Simulation summary

* single titanium adatom at an A-type step, with its square microfacet, on Zr(0001): PBEsol (remark: functionals disagree on its spin) d(Zr)_min at the bottom of the step 2.75 Å, size of the Hirshfeld local spin moment at the step foot 0.86 Bohr magnetons